Mg3ZnO4 (010) surface in No. 8, 6.6 Å slab
functional: DFT (r2SCAN)
ionization energy: 5.72 eV

Hg2SnSiAs4 (100) surface in No. 82, 15.0 Å slab
functional: DFT (r2SCAN)
ionization energy: 4.87 eV